Calculated properties

| crystal | symmetry | functional | V/N [A^3/atom] |
|---|---|---|---|
| TiZrHf$_{2}$N$_{4}$ | R3m, rhombohedral | SevenNet-0 (machine-learned potential) | 11.3 |